Computed values

crystal & case & method & remark & Mo 3d5/2 binding energy (referenced to the Fermi level, calibrated to one measured line) [eV] & ΔBE(Mo 3d5/2) vs. the substrate peak [eV] \\
\hline
bare Mo(110) & surface Mo atom (bonded to 10 Mo, and to C of the adsorbate; level with the adsorbate-free surface's top heavy atom; one of 2 alike) beside intact adsorbed SiPh(OMe)3, coverage 0.65 per nm² & PBEsol ΔSCF on r2SCAN+rVV10 geometries & its lab check passed, but had no case like this & 227.68 & -0.21 \\